Formula	Symmetry	Theory	Result
La8N5	C2/m	HSE06	calculated band gap 0.00 eV
Nb3Cl8	No. 164	r²SCAN+rVV10 shifted to the HSE06 gap	calculated onset above band gap 0.23 eV; onset of direct absorption at 10 per μm 1.59 eV; direct absorption at 589 nm 7.5 per μm; efficiency of an ideal solar cell 0.5 μm thick by direct absorption 20.4 %